First-principles data

DFT (r2SCAN) gives gold aluminum oxide (Au2Al3O6) (P-62m, hexagonal) a volume of 11.6 Å³ per atom.